Computed values

- cubic FeMn (Pm-3m, No. 221): MEAM (force field) average volume per atom 12.0 Å³/atom